Computed values

A (010) slab of calcium scandium hafnium arsenide (Ca<sub>3</sub>Sc<sub>2</sub>HfAs<sub>6</sub>) (#12) (d<sub>slab</sub> = 5.9 Å) was studied in r2SCAN+SOC, where its density of states within about 0.2 eV of the Fermi energy equals 0.542 states/eV per atom.

intermetallic Co<sub>2</sub>PtAl<sub>3</sub> (#123) was studied in r²SCAN, where its density of states within about 0.2 eV of the Fermi energy equals 0.284 states/eV per atom.

The (100) surface of YMnSiN (P4/nmm) (3.6 Å film) was studied in HSE06, where its density of states within about 0.2 eV of the Fermi energy equals 0.270 states/eV per atom, its electron spin polarization in an energy window around E<sub>F</sub> equals -28.95 % and its largest on-site spin moment equals 3.594 μ_B.

Within MS0, BaAgSi (P63/mmc) is found to have a density of states within about 0.2 eV of the Fermi energy of 0.645 states/eV per atom.

The (001) surface of CuIn2Sb2 (P21/c) (5.6 Å film) was studied in PBEsol (remark: doubtful), where its density of states within about 0.2 eV of the Fermi energy equals 0.278 states/eV per atom.

Within r2SCAN+rVV10, a (10-10) slab of magnesium yttrium nickel silicide (MgYNi<sub>2</sub>Si<sub>2</sub>) (#164) (d<sub>slab</sub> = 13.9 Å) is found to have a density of states within about 0.2 eV of the Fermi energy of 0.559 states/eV per atom.

intermetallic Sc<sub>5</sub>Pd<sub>4</sub>Al (#123) was studied in r2SCAN+SOC, where its density of states within about 0.2 eV of the Fermi energy equals 0.580 states/eV per atom.

a (001)-oriented intermetallic FePt<sub>2</sub> surface (#139) (d<sub>slab</sub> = 17.0 Å) was studied in r²SCAN, where its density of states within about 0.2 eV of the Fermi energy equals 0.618 states/eV per atom, its electron spin polarization in an energy window around E<sub>F</sub> equals -43.99 %, its largest on-site spin moment equals 3.390 μ_B and its orbital contribution to the magnetic moment of the most magnetic element equals 0.034 μ_B.

A (110)-oriented film of Ti<sub>2</sub>CO (roughly 8 Å in thickness, outermost Ti sites occupied by Mn) was studied in r²SCAN, where its density of states within about 0.2 eV of the Fermi energy equals 0.254 states/eV per atom, its electron spin polarization in an energy window around E<sub>F</sub> equals -6.69 % and its largest on-site spin moment equals 3.866 μ_B.

Within r2SCAN+rVV10, intermetallic TaCo<sub>8</sub> (#139) is found to have a density of states within about 0.2 eV of the Fermi energy of 0.943 states/eV per atom, an electron spin polarization in an energy window around E<sub>F</sub> of -69.84 % and a largest on-site spin moment of 1.675 μ_B.

Within HISS, strontium copper oxide (Sr<sub>2</sub>Cu<sub>3</sub>O<sub>5</sub>) (#65) is found to have a density of states within about 0.2 eV of the Fermi energy of 0.247 states/eV per atom.

Within r2SCAN+SOC, the (010) surface of Ag3SeF2 (Immm) (5.2 Å film) is found to have a density of states within about 0.2 eV of the Fermi energy of 0.244 states/eV per atom.

The (100) surface of LaAuZn2In (I-4m2) (4.4 Å film) was studied in AM05 (remark: doubtful), where its density of states within about 0.2 eV of the Fermi energy equals 0.686 states/eV per atom.

a (001)-oriented intermetallic YIr<sub>4</sub>Ga<sub>6</sub> surface (#121) (d<sub>slab</sub> = 9.2 Å) was studied in r2SCAN+SOC, where its density of states within about 0.2 eV of the Fermi energy equals 0.456 states/eV per atom.

intermetallic Y<sub>2</sub>Pt<sub>2</sub>In (#127) was studied in WC (remark: doubtful), where its density of states within about 0.2 eV of the Fermi energy equals 0.542 states/eV per atom.

a (100)-oriented intermetallic Sc<sub>2</sub>Zn<sub>2</sub>Sn surface (#127) (d<sub>slab</sub> = 13.6 Å) was studied in r²SCAN, where its density of states within about 0.2 eV of the Fermi energy equals 0.626 states/eV per atom.

A (010) slab of strontium gold antimonide (Sr<sub>2</sub>Au<sub>2</sub>Sb) (#71) (d<sub>slab</sub> = 9.9 Å) was studied in BLYP (remark: doubtful), where its density of states within about 0.2 eV of the Fermi energy equals 0.342 states/eV per atom.

Within LDA, barium cobalt nitride (Ba<sub>2</sub>CoN<sub>2</sub>) (#139) is found to have a density of states within about 0.2 eV of the Fermi energy of 0.640 states/eV per atom, an electron spin polarization in an energy window around E<sub>F</sub> of 82.49 %, a largest on-site spin moment of 0.693 μ_B, a magnetocrystalline anisotropy energy (MAE, easy axis positive) of 0.013 meV atom⁻¹, a magnetocrystalline anisotropy energy per unit volume (positive values favor an easy axis) of 0.103 MJ/m³ and an orbital contribution to the magnetic moment of the most magnetic element of -0.005 μ_B.

Within MS-PBEl, intermetallic YScPd<sub>2</sub> (#123) is found to have a density of states within about 0.2 eV of the Fermi energy of 0.608 states/eV per atom and an avg. Fermi velocity v<sub>F</sub> of 6.126 10⁵ m/s.

Within r2SCAN+SOC, a (110)-oriented Heusler SnCuRh<sub>2</sub> surface (#225) (d<sub>slab</sub> = 6.5 Å) is found to have a density of states within about 0.2 eV of the Fermi energy of 0.808 states/eV per atom.

Within LDA (VWN), a (001) film of TiGe (about 9 Å thick, with Hf for the outermost Ti) is found to have a density of states within about 0.2 eV of the Fermi energy of 0.401 states/eV per atom.

Within BEEF-vdW, a two-dimensional (2D) nanosheet of zirconium niobium telluride (Zr<sub>3</sub>NbTe<sub>8</sub>) (#166) (1L) (remark: doubtful) is found to have a density of states within about 0.2 eV of the Fermi energy of 0.283 states/eV per atom.

A (010) slab of gold antimonide (Au<sub>3</sub>Sb<sub>2</sub>) (#55) (d<sub>slab</sub> = 16.8 Å) was studied in PBEsol (remark: doubtful), where its density of states within about 0.2 eV of the Fermi energy equals 0.389 states/eV per atom.

a (010)-oriented intermetallic Y<sub>6</sub>Rh<sub>5</sub>Pd surface (#65) (d<sub>slab</sub> = 14.4 Å) was studied in HSE06, where its density of states within about 0.2 eV of the Fermi energy equals 0.458 states/eV per atom.

A (100)-oriented film of intermetallic BaPdInSn<sub>2</sub> (with a thickness of about 10 Å, orientation given in the ordered crystal's own axes) was studied in LDA, where its density of states within about 0.2 eV of the Fermi energy equals 0.594 states/eV per atom.

Within PBEsol, the (010) surface of TiRu3P2 (Pmc21) (13.6 Å film) (remark: doubtful: the average over energy may be far from the value at the Fermi level itself, and can even change the other way) is found to have a density of states within about 0.2 eV of the Fermi energy of 0.562 states/eV per atom.

Within PBEsol, a (001)-oriented film of intermetallic MoCoNi<sub>2</sub> (approximately 8 Å in thickness, {0001}-oriented in the parent hexagonal frame, platinum in place of the outermost cobalt) is found to have a density of states within about 0.2 eV of the Fermi energy of 0.802 states/eV per atom.

In experiments on UPS (P4/nmm), the ordered moment is 1.6 μB (ZrSiS type, for U). Within HSE06, UPS (P4/nmm) is found to have a density of states within about 0.2 eV of the Fermi energy of 0.294 states/eV per atom, an electron spin polarization in an energy window around E<sub>F</sub> of 22.51 % and a largest on-site spin moment of 1.880 μ_B.

Within r2SCAN+rVV10, the (10-11) surface of VMo6 (R-3m) (11.2 Å film) is found to have a density of states within about 0.2 eV of the Fermi energy of 0.616 states/eV per atom.

The (0001) surface of Hf6In2N (P-3m1) (15.3 Å film) was studied in vdW-DF3-opt2, where its density of states within about 0.2 eV of the Fermi energy equals 1.190 states/eV per atom.

Within r²SCAN, a (100)-oriented intermetallic Nb<sub>3</sub>Ru<sub>4</sub>Cu surface (#139) (d<sub>slab</sub> = 6.6 Å) is found to have a density of states within about 0.2 eV of the Fermi energy of 0.940 states/eV per atom.

A (101) slab of titanium telluride (Ti<sub>5</sub>Te<sub>4</sub>) (#87) (d<sub>slab</sub> = 10.3 Å) was studied in r²SCAN, where its density of states within about 0.2 eV of the Fermi energy equals 0.869 states/eV per atom.